First-principles data

Na2PtS2(010) in Immm, orthorhombic, film 13.2 angstroms in thickness by r2SCAN+D3(BJ)-ATM → valence band maximum below the vacuum level 4.93 eV
ZrTeS4, free-standing 2D crystal by DFT (r2SCAN) → valence band maximum below the vacuum level 6.23 eV
Ti2FePtSb2 in I-42d, (110) surface, 4.3 Å film by r2SCAN+rVV10 → valence band maximum below the vacuum level 4.31 eV
PbCdSn2Te4(010) in C2/m, monoclinic, film 8.8 angstroms in thickness by rev-vdW-DF2 → valence band maximum below the vacuum level 4.68 eV
In2PSb in Cm, (010) surface, 10.9 Å film by vdW-DF3-opt1 → valence band maximum below the vacuum level 4.98 eV
Rb2AuCl(10-10) in R-3m, rhombohedral, film 8.1 angstroms in thickness by DFT (r2SCAN) → valence band maximum below the vacuum level 3.15 eV
Tl4InBr5(100) in I4/m, tetragonal, film 5.2 angstroms in thickness by HSE12s+SOC → valence band maximum below the vacuum level 5.79 eV
MgSn2Sb2(100) in Cmc21, orthorhombic, film 4.7 angstroms in thickness by hybrid DFT (HSE06) (remark: doubtful: this k-mesh is coarse for a metal) → valence band maximum below the vacuum level 4.47 eV
In2AlNAs2 in I-4m2, (100) surface, 5.9 Å film by hybrid DFT (HSE06) → valence band maximum below the vacuum level 4.97 eV
Hf2S3Se in Pm, sheet, 2 layers by r2SCAN+rVV10 → valence band maximum below the vacuum level 6.32 eV
ScBi2S4Cl in C2/m, (010) surface, 7.8 Å film by HISS → valence band maximum below the vacuum level 7.22 eV
Ga2NAs in R3m, (11-20) surface, 5.4 Å film by DFT (LDA) → valence band maximum below the vacuum level 5.16 eV
ordered PbS0.75Se0.25(010) in P21/m, monoclinic, film 4.2 angstroms in thickness by HISS+SOC → valence band maximum below the vacuum level 5.53 eV
ThCr2Si2-type BaRu2As2(101) in I4/mmm, tetragonal, film 3.9 angstroms in thickness by r2SCAN+rVV10 → valence band maximum below the vacuum level 4.34 eV
KAsF6(010) in C2/m, monoclinic, film 11.5 angstroms in thickness by HISS → valence band maximum below the vacuum level 12.23 eV
FrInO2(110) in I-42d, tetragonal, film 6.7 angstroms in thickness by DFT (PBEsol) → valence band maximum below the vacuum level 4.47 eV